DFT results

Na2LiAgBe4Sb4 [C2/m] was studied in PBEsol (remark: doubtful: the cell and its end members may not have kept one structure), where its energy of mixing from NaLiBe2Sb2 and NaAgBe2Sb2 in the P-3m1 structure equals 5.718 meV/atom.